Simulation summary

| formula | space group | system | method | remark | result |
|---|---|---|---|---|---|
| lead iodide/In2Se3-up bilayer | - | - | HSE06 with a spin-orbit shift | - | calculated Eg(In2Se3-up) 1.504 eV; calculated Eg(PbI2) 2.450 eV |
| CsV4S8 | C2 | - | DFT-r2SCAN | - | mh* (∥ b) 0.41 mₑ; hole effective mass at 4 degrees from the crystallographic a direction 2.8 mₑ; hole effective mass at 4 degrees from the direction perpendicular to the ab plane 6.9 mₑ |
| amorphous Sr0.9Ga0.1O1.05 on GaN | - | - | DFT-r2SCAN | a learned potential made the glass | density of the dielectric 4.398 g/cm³; electronic dielectric constant of the gate insulator 3.296 |
| MgHgSn2As4 | I-4 | Mg_Sn defect, site 2d at 0 0.5 0.75 | DFT-HSE06 | further charges may be stable | (0/2-) thermodynamic transition level above the valence band edge 0.30 eV; (0/2-) thermodynamic transition level below the conduction band edge 0.15 eV |
| SrFeAlO4 | I-4 | - | r2SCAN + spin-orbit coupling | - | m_orb(Fe) for M ∥ [110] 0.015 μ_B; m_orb(Fe) for M ∥ [1 −1 0] 0.015 μ_B |
| m-zirconium dioxide | - | (Sr_Zr + Cl_O) complex | DFT-r2SCAN | the host may rearrange around Cl_O(+3); the host may rearrange around Sr_Zr(0) | binding energy of the complex (> 0 is attractive) for Cl_O••• + Sr_Zr× → (Cl_O–Sr_Zr)••• 1.14 eV |
| Sc6FeIr5 | Immm | - | DFT-r2SCAN | - | Fermi-level density of states g(EF) in the presence of SOC 0.21 per eV per atom; cohesion energy calculated with SO coupling 5.97 eV per atom |
| Ba4IrAg3 | Pm | - | DFT-r2SCAN | - | principal EFG component Vzz at the Ir site 10.0 ×10²¹ V/m²; asymmetry parameter η of the Ir EFG tensor 0.06; magnitude of the Ir quadrupole coupling constant 198 MHz; highest nuclear quadrupole resonance frequency of iridium 98.9 MHz |
| La3RhIrPtSn3 | P-6 | 193Ir Mössbauer spectrum | DFT-r2SCAN | - | quadrupole splitting ΔEQ of Ir 7.21 mm/s; principal EFG component Vzz at the Ir site 46.7 ×10²¹ V/m²; asymmetry parameter η of the Ir EFG tensor 0.00 |
| Ba3P6O6N8 | P-3 | Mn_Ba defect, site 2d at 1/3 2/3 0.11, in equilibrium with the phases into which the crystal would decompose | r2SCAN with HSE06 band edges | further charges may be stable | E_f(q = 0, EF = E_VBM) 3.48 eV; E_f(q = -1, EF = E_VBM) 7.76 eV; E_f(q = -2, EF = E_VBM) 13.13 eV; E_f(q = -3, EF = E_VBM) 18.42 eV |
| Zn5Te4Se | P3m1 | electrons | r2SCAN + spin-orbit coupling | The undoped crystal's own electrons and holes change the coefficient by 10 μV/K or more up to 10¹⁸ per cm³ at 900 K, and the second set's often at heavier doping and lower temperature too. Those values hang on the gap, and on giving electrons and holes the same relaxation time. r2SCAN usually makes a gap too narrow. HSE06 gives these bands a gap of 1.22 eV | maximum S²σ/τ at 300 K 1.5 ×10¹⁰ W/(m K² s); maximum S²σ/τ at 600 K 3.0 ×10¹⁰ W/(m K² s); maximum S²σ/τ at 900 K 4.4 ×10¹⁰ W/(m K² s) |
| Li4Ag4Au | I4/mmm | 197Au Mössbauer spectrum | DFT-r2SCAN | - | quadrupole splitting ΔEQ of Au 2.85 mm/s; principal EFG component Vzz at the Au site 26.9 ×10²¹ V/m²; asymmetry parameter η of the Au EFG tensor 0.00 |
| Sr6IrPd | C2/m | - | r2SCAN+rVV10 | - | principal EFG component Vzz at the Ir site 1.59 ×10²¹ V/m²; asymmetry parameter η of the Ir EFG tensor 0.72; magnitude of the Ir quadrupole coupling constant 31.5 MHz; highest nuclear quadrupole resonance frequency of iridium 17.0 MHz |
| Ti2FePtSb2 | I-42d | - | HSE06 + spin-orbit coupling | - | thermoelectric power of the undoped crystal parallel to the a axis at 900 K 254 uV/K; undoped thermopower at 900 K with ∇T along c 222 uV/K |
| CoFeS2 | Aem2 | - | r2SCAN+rVV10 | - | rms displacement u_rms of S along [100] at T = 298 K 0.100 Å; root-mean-square displacement of sulfur atoms along b at 298 K 0.098 Å; square root of the c-axis mean-square displacement (MSD) of S at 298 K 0.113 Å |
| cubic DyNiSb(110)/orthorhombic BaAu2P4(001) junction | - | - | r2SCAN+rVV10 | - | work per unit area to separate the interface into two free surfaces 1.90 J m-2; interfacial dipole -1.38 eV |
| Ba2MnTiO6 | Fm-3m | - | r2SCAN + spin-orbit coupling | - | m_orb(Mn) for M ∥ [1 1 −1] -0.013 μ_B; m_orb(Mn) for M ∥ [1 −1 0] -0.014 μ_B |
| NiRhPd6 | P4/mmm | - | DFT-r2SCAN | - | density of states at the Fermi level 0.97 per eV per atom; bare electronic specific heat coefficient γ 18.32 mJ/(mol K²) |
| Ba2AlNbO6 | Fm-3m | Ti on Nb's site, in the growth that favours it most | r2SCAN with HSE06 band edges | - | E_f(q = 0, EF = E_VBM) 1.58 eV; E_f(q = -1, EF = E_VBM) 2.47 eV |
| Ba2Mn2S5 | P4/mmm | - | r2SCAN + spin-orbit coupling | - | m_orb(Mn) for M ∥ c 0.004 μ_B; Mn orbital magnetic moment (spin quantization axis along a) 0.004 μ_B |
| WMo2Te2Se4 | P3m1 | electrons | HSE06 + spin-orbit coupling | - | maximum S²σ/τ at 300 K 8.7 ×10¹⁰ W/(m K² s); maximum S²σ/τ at 600 K 19 ×10¹⁰ W/(m K² s); maximum S²σ/τ at 900 K 29 ×10¹⁰ W/(m K² s) |
| Co0.5Ru0.5Si | P213 | random alloy | DFT-r2SCAN | - | mixing energy per atom (ΔE_mix) 24.5 meV atom⁻¹; solid-solution interaction parameter W 0.196 eV per shared site; net spin moment ms 0.22 Bohr magnetons per atom; volume in excess of the Vegard's law prediction 2.2 % |
| Pt3Sb | I4/mmm | electrons | r2SCAN + spin-orbit coupling | The undoped crystal's own electrons and holes change the coefficient by 10 μV/K or more up to 10²¹ per cm³ at 300 K, up to 10²¹ at 600 K and up to 10²¹ at 900 K, and the second set's often at heavier doping and lower temperature too. Those values hang on the overlap, and on giving electrons and holes the same relaxation time. HSE06 gives these bands no gap | S at carrier concentration 1e+20 cm⁻³ and T = 900 K -7 uV/K |
| Zr4FeAu | P4/mcc | 197Au Mössbauer spectrum | DFT-r2SCAN | - | quadrupole splitting ΔEQ of Au 0.27 mm/s; principal EFG component Vzz at the Au site 2.51 ×10²¹ V/m²; asymmetry parameter η of the Au EFG tensor 0.00 |
| Ba2IrAuN | P4/mmm | 193Ir Mössbauer spectrum | r2SCAN+rVV10 | - | quadrupole splitting ΔEQ of Ir -9.26 mm/s; principal EFG component Vzz at the Ir site -60.0 ×10²¹ V/m²; asymmetry parameter η of the Ir EFG tensor 0.00 |
| Y4SbP2 | Cmcm | - | r2SCAN+rVV10 | - | principal EFG component Vzz at the P site -0.96 ×10²¹ V/m²; asymmetry parameter η of the P EFG tensor 0.18 |
| Eu(SH)Br | P63mc | - | r2SCAN+U | - | Curie temperature TC 1.2 K; mean-field ordering temperature 1.5 K; asymptotic Curie temperature 1.5 K; magnon bandwidth 0.15 meV; spin-wave exchange stiffness D 0.55 meV Å²; exchange stiffness 0.02 pJ/m |
| V2Fe3Rh3 | Pmmm | - | DFT-r2SCAN | - | AU 0.86 |
| Pd2PtBi | P4/mmm | - | DFT-r2SCAN | - | principal EFG component Vzz at the Pt site -17.7 ×10²¹ V/m²; asymmetry parameter η of the Pt EFG tensor 0.00 |
| Sr2Pt | Pnnm | - | DFT-r2SCAN | - | principal EFG component Vzz at the Pt site -5.24 ×10²¹ V/m²; asymmetry parameter η of the Pt EFG tensor 0.12 |
| Sr4Sn4O11 | Pm | - | r2SCAN shifted to the HSE06 gap | - | direct absorption coefficient at 589 nm 7.4 per μm |
| Sm5Ge3C | P63/mcm | - | DFT-r2SCAN | - | distance to the convex hull 63 meV atom⁻¹ |